First-principles data

Task: estimate the LDA result for AlInSb2 [P-4m2, #115] (under uniaxial strain of +1.5% in the [001] direction).
Answer: mean strain normal to the load axis -0.507 %

Task: estimate the PBE result for ferroelectric LiNbO3 [R3c] (+0.5% uniaxial strain along [1-100]).
Answer: mean strain normal to the load axis -0.126 %

Task: estimate the PBEsol result for Ga3AlAs4 [R3m, #160] (under uniaxial strain of +1.5% in the [1-100] direction).
Answer: mean strain normal to the load axis -0.348 %

Q: What does PBE+D3(BJ) give for InGaSSe [P-6m2] (-2% uniaxial strain along [0001])?
A: The mean strain normal to the load axis is 0.263 %.

Task: estimate the PBE+D3(BJ) result for CdI2-type TiTe2 (under uniaxial strain of +1.2% in the [1-100] direction).
Answer: mean strain normal to the load axis -0.289 %

Q: What does PBE give for BaNiS2 [P4/nmm, #129] (under uniaxial strain of -1% in the [001] direction)?
A: The mean strain normal to the load axis is 0.130 %.

Task: estimate the PBE result for CoNiSi4 [P4/mmm, #123] (under uniaxial strain of -2% in the [001] direction).
Answer: mean strain normal to the load axis 0.795 %

Task: estimate the rev-vdW-DF2 result for Ge2As2Te5 [P-3m1] (-1% uniaxial strain along [11-20]).
Answer: mean strain normal to the load axis 0.308 %

Task: estimate the r²SCAN result for PtZnSeTe [P4/mmm, #123] (under uniaxial strain of -1.2% in the [110] direction).
Answer: mean strain normal to the load axis 0.255 %

Q: What does PBE+D3(BJ) give for HfSnPtSe6 [P3m1, #156] (under uniaxial strain of -1% in the [1-100] direction)?
A: The mean strain normal to the load axis is 0.319 %.

Q: What does PBE give for LaCrGe3 [P6_3/mmc, #194] (under uniaxial strain of +3% in the [11-20] direction)?
A: The mean strain normal to the load axis is -0.620 %.

Task: estimate the PBEsol result for MnPtGa [P6_3/mmc, #194] (under uniaxial strain of -0.5% in the [1-100] direction).
Answer: mean strain normal to the load axis 0.188 %

Q: What does r²SCAN give for Ta4WN5 [P-6m2] (-2% uniaxial strain along [0001])?
A: The mean strain normal to the load axis is 0.459 %.

Task: estimate the PBE result for Sr2RuNbO6 [P4/mmm, #123] (under uniaxial strain of -2% in the [110] direction).
Answer: mean strain normal to the load axis 0.624 %

Q: What does r²SCAN give for ZrTi2Nb2N5 [R3m, #160] (under uniaxial strain of -2.4% in the [0001] direction)?
A: The mean strain normal to the load axis is 0.894 %.

Q: What does PBEsol give for Rh5B4 [P63/mmc] (+1% uniaxial strain along [11-20])?
A: The mean strain normal to the load axis is -0.405 %.

Q: What does PBEsol give for NdMn2Si2 [I4/mmm, #139] (under uniaxial strain of +2% in the [001] direction)?
A: The mean strain normal to the load axis is -0.583 %.

Task: estimate the PBEsol result for Sb2B3N5 [R3m, #160] (under uniaxial strain of +2% in the [0001] direction).
Answer: mean strain normal to the load axis -0.044 %

Task: estimate the PBEsol result for Ca2Ni6P5 [I4/mmm] (+3% uniaxial strain along [001]).
Answer: mean strain normal to the load axis -0.813 %

Q: What does PBE give for AgCuBr2 [R3m] (+2.25% uniaxial strain along [0001])?
A: The mean strain normal to the load axis is -0.950 %.

Q: What does PBE+D3(BJ) give for Ni3TeP3Cl3 [R3, #146] (under uniaxial strain of -0.8% in the [0001] direction)?
A: The mean strain normal to the load axis is 0.196 %.

Task: estimate the PBE result for Mg2CdPI2Cl [P4/mmm, #123] (under uniaxial strain of +2% in the [001] direction).
Answer: mean strain normal to the load axis -0.364 %

Task: estimate the LDA result for Ti3Co3GeSi2 [P-6, #174] (under uniaxial strain of -2.4% in the [1-100] direction).
Answer: mean strain normal to the load axis 0.742 %

Q: What does PBE give for InAlN2 [P3m1, #156] (under uniaxial strain of +0.5% in the [0001] direction)?
A: The mean strain normal to the load axis is -0.128 %.

Q: What does PBEsol give for AgMn4O8 [R-3m, #166] (under uniaxial strain of +0.8% in the [11-20] direction)?
A: The mean strain normal to the load axis is -0.234 %.

Task: estimate the PBE result for In4NPAs2 [R3m, #160] (under uniaxial strain of -4.5% in the [0001] direction).
Answer: mean strain normal to the load axis 1.302 %

Q: What does PBEsol give for LiMnAs [P4/nmm, #129] (under uniaxial strain of +2% in the [110] direction)?
A: The mean strain normal to the load axis is -0.288 %.

Task: estimate the PBEsol result for In2BAs3 [P3m1, #156] (under uniaxial strain of +1% in the [0001] direction).
Answer: mean strain normal to the load axis -0.292 %

Q: What does PBEsol give for La3FeAl2O9 [P4/mmm] (+2% uniaxial strain along [001])?
A: The mean strain normal to the load axis is -0.494 %.

Task: estimate the PBEsol result for Li4TaBiNb2O12 [R3, #146] (under uniaxial strain of -1.5% in the [0001] direction).
Answer: mean strain normal to the load axis 0.434 %

Task: estimate the PBEsol result for NaLaHf2O6 [I-42m, #121] (under uniaxial strain of +1% in the [001] direction).
Answer: mean strain normal to the load axis -0.265 %

Task: estimate the PBE result for Pb2ZrSnO6 [R3m, #160] (under uniaxial strain of -0.75% in the [0001] direction).
Answer: mean strain normal to the load axis 0.171 %